Calculations on the (100) surface plane of Ga4GeSb2Te (I-42m, #121) (slab thickness = 12.1 Å) with DFT-HSE06 yield an ionization potential of 4.55 eV.
With HISS, we obtain for a (001) film of HfZr2Rh3 (about 15 Å thick (on the ordered crystal's own axes), with Ir for the outermost Rh) a calculated band gap of 0.00 eV.
With optPBE-vdW, we obtain for IrCo4 (I4/mmm, #139) a density of states within about 0.4 eV of the Fermi level of 1.371 states/eV per atom, a spin polarisation near the Fermi level of -28.47 % and a largest spin moment on one atom of 1.618 μB.
With DFT-PBEsol, we obtain for neutral H in an interstitial position (H_{i}) in Ca3Ag2Zn (Cmmm, #65) (24 atoms/cell) a density of states within about 0.4 eV of the Fermi level of 0.647 states/eV per atom.
Calculations on the (001) surface plane of Gd2S3-type Y2O3 (slab thickness = 12.8 Å) with DFT-HSE06 yield a calculated band gap of 3.83 eV. Measurements on bulk Y2O3 (cubic, Ia-3) find a band gap of 5.6 eV.
With optB88-vdW, we obtain for the (10-10) surface plane of Hf3IrAl3Si2 (P-62m, #189) (slab thickness = 22.7 Å) a density of states within about 0.2 eV of the Fermi level of 0.577 states/eV per atom.
With DFT-PBEsol, we obtain for the (110) surface plane of Y5Bi4S (I4/m, #87) (slab thickness = 13.6 Å) a surface energy of 0.84 J/m².
With PET-OMAD-S (machine-learned potential), we obtain for Ta4MoC4 (I4/m, #87) an elastic constant C44 of 119.4 GPa, a Poisson's ratio (Hill average) of 0.270, a longitudinal speed of sound in a polycrystal of 5.872 km/s, a transverse speed of sound in a polycrystal of 3.297 km/s and an elastic Debye temperature of 481.4 K.